First-principles data

With r²SCAN+rVV10, we obtain for the (001) surface of C4H4BrCsN2O3 [P21/c] (ending in H over O) an E − E<sub>VBM</sub> of occupied surface states of 0.18 eV and an azimuthally averaged tensile surface stress of 0.1 N/m.
Calculations on a LiScSi<sub>2</sub>O<sub>6</sub> clinopyroxene(110) slab [C2/c, monoclinic] (O termination above Sc) with r2SCAN yield an E − E<sub>VBM</sub> of occupied surface states of 0.75 eV and an azimuthally averaged tensile surface stress of 1.5 N/m.
With r²SCAN+U, we obtain for a Sr<sub>2</sub>Cr<sub>3</sub>O<sub>8</sub>(010) slab [P-1, triclinic] (O termination above O and Sr) an E − E<sub>VBM</sub> of occupied surface states of 0.27 eV and an azimuthally averaged tensile surface stress of 1.0 N/m.
Calculations on a NiAu<sub>2</sub>F<sub>8</sub>(001) slab [P2<sub>1</sub>/c, monoclinic] (F termination above F and Au) with r²SCAN+U yield an E − E<sub>VBM</sub> of occupied surface states of 0.96 eV and an azimuthally averaged tensile surface stress of 0.4 N/m.
Calculations on a monoclinic silicon diphosphate(110) slab [P2<sub>1</sub>/c, monoclinic] (O termination above half a layer of O, O, PO, PO, half a layer of O and O) with r2SCAN yield an E − E<sub>VBM</sub> of occupied surface states of 1.97 eV, an offset of the empty surface band minimum below the bulk CBM of 0.18 eV and an azimuthally averaged tensile surface stress of 2.3 N/m.
With r²SCAN+U, we obtain for a Mg<sub>2</sub>NiO<sub>3</sub>(131) slab [C2/m, monoclinic] (Mg<sub>2</sub>NiO<sub>3</sub> termination above Mg<sub>2</sub>NiO<sub>3</sub>) an E − E<sub>VBM</sub> of occupied surface states of 0.19 eV, an offset of the empty surface band minimum below the bulk CBM of 0.73 eV and an azimuthally averaged tensile surface stress of 3.5 N/m.
Calculations on a MgZn<sub>2</sub>O<sub>3</sub>(010) slab [Imm2, orthorhombic] (ZnO termination above MgO) with r2SCAN yield an E − E<sub>VBM</sub> of occupied surface states of 0.12 eV and an azimuthally averaged tensile surface stress of -1.2 N/m.
With r²SCAN+U, we obtain for a La<sub>3</sub>VO<sub>5</sub>(OH)<sub>3</sub>(121) slab [P2<sub>1</sub>/m, monoclinic] (H (out of VO<sub>2</sub>H) termination above O (out of O<sub>2</sub>H), OH (out of O<sub>2</sub>H), 4 O, VO<sub>2</sub> (out of VO<sub>2</sub>H) and 3 La) an E − E<sub>VBM</sub> of occupied surface states of 0.10 eV, an offset of the empty surface band minimum below the bulk CBM of 0.21 eV and an azimuthally averaged tensile surface stress of 1.2 N/m.
Calculations on a C<sub>16</sub>H<sub>20</sub>CoN<sub>14</sub>S<sub>2</sub>(111) slab [P-1, triclinic] (S (out of HNS) termination above CH, HN (out of HNS) and CH<sub>2</sub>) with r²SCAN+rVV10 yield an E − E<sub>VBM</sub> of occupied surface states of 0.18 eV and an azimuthally averaged tensile surface stress of 0.0 N/m.
Calculations on a SrCaSi(101) slab [Pnma, orthorhombic] (SrSi termination above Sr) with r2SCAN yield an E − E<sub>VBM</sub> of occupied surface states of 0.18 eV, an offset of the empty surface band minimum below the bulk CBM of 0.11 eV and an azimuthally averaged tensile surface stress of 0.1 N/m.
With r2SCAN, we obtain for the (01-12) facet of RbSbF<sub>6</sub> (rubidium hexafluoroantimonate) [R-3, rhombohedral] (F termination above F) an E − E<sub>VBM</sub> of occupied surface states of 0.30 eV and an azimuthally averaged tensile surface stress of 0.2 N/m.
Calculations on the (10-1) facet of (NH<sub>4</sub>)<sub>2</sub>PaF<sub>7</sub> (ammonium heptafluoroprotactinate(V)) [P2<sub>1</sub>/c, monoclinic] (F termination above F) with r²SCAN+rVV10 yield an E − E<sub>VBM</sub> of occupied surface states of 0.19 eV and an azimuthally averaged tensile surface stress of 0.4 N/m.
Calculations on the (110) facet of Li<sub>2</sub>Ti<sub>6</sub>O<sub>13</sub> (lithium hexatitanate) [C2/m, monoclinic] (O termination above O and TiO) with r2SCAN yield an E − E<sub>VBM</sub> of occupied surface states of 0.29 eV and an azimuthally averaged tensile surface stress of 2.1 N/m.
Calculations on the (010) surface of Sr2MnWO6 [P21/c] (ending in O over O) with r²SCAN+U yield an E − E<sub>VBM</sub> of occupied surface states of 0.41 eV and an azimuthally averaged tensile surface stress of 0.6 N/m.
With r2SCAN, we obtain for an YTa<sub>3</sub>N<sub>6</sub>(10-1) slab [P2<sub>1</sub>/m, monoclinic] (N termination above Ta) an E − E<sub>VBM</sub> of occupied surface states of 0.31 eV and an azimuthally averaged tensile surface stress of 0.3 N/m.
Calculations on a Zn<sub>4</sub>V<sub>2</sub>O<sub>9</sub>(001) slab [P2<sub>1</sub>, monoclinic] (2 O (out of 3 O) termination above O, V, half a layer of V, O, ZnO, O (out of 3 O) and 2 O) with r2SCAN yield an E − E<sub>VBM</sub> of occupied surface states of 0.53 eV and an azimuthally averaged tensile surface stress of 0.8 N/m.